{"formula": "Sr5Rh6O18", "sg": "Im-3", "xc": "r2SCAN", "chroma C*": 4, "lightness index L*": 57, "a*": -3, "color coordinate b*": -2, "flat-surface solar absorptance [%]": 75, "luminous transmittance in daylight (10 nm film) [%]": 63}